Computed values

- SmNiP (space group P63/mmc), (10-14) surface, no spin: r²SCAN work function 3.4 eV
- NiAs-type BiPt (11-20) (space group P6_3/mmc, no. 194): r²SCAN work function 4.4 eV